{"formula": "a-SiC:H (42 at.% H, Si40C44H60)", "case": "reaction Si-Si + HF → Si-F + H-Si of one molecule with one Si-Si bond, for cleavage of one 2.4 Å bond chosen for its low TS energy, with attack on Si bound to 3 C and 1 Si, the leaving-group Si joined to 3 C and 1 Si at 96°, 101° and 118° to the cleaved bond", "xc": "r²SCAN on r²SCAN+rVV10 geometries", "remark": "the same calculation in r2SCAN+rVV10 missed its lab check on reaction energies; the glass is a bond-switching model", "reaction energy (from the free gas and the empty glass, negative if favourable) [eV]": -0.83}
{"formula": "alpha-quartz silicon(IV) oxide", "sg": "P3221", "case": "boron-carbon pair (B_{Si}–C_{O}), defect charge 0, C1 point symmetry", "xc": "RPBE at r²SCAN's lattice", "mean distance from B to 2 O neighbours (for the defect's B) [Å]": 1.370, "bond length C-O (at the defect) [Å]": 1.407}
{"formula": "the reaction BHOC(CH3)(CHC(CH3)(O))* → acac* + BH* on Rh(111)", "case": "acac: acetylacetonate", "xc": "rev-vdW-DF2", "remark": "this method missed its lab check", "activation barrier from the adsorbed reactant [eV]": 1.24}
{"formula": "cubic iridium", "sg": "Fm-3m", "case": "freestanding 1.73-nm-thick (100)-oriented thin film, 9 ML thick", "xc": "PBEsol on rescaled r²SCAN geometries", "remark": "this method missed its lab check on elements' work functions", "work function [eV]": 5.70}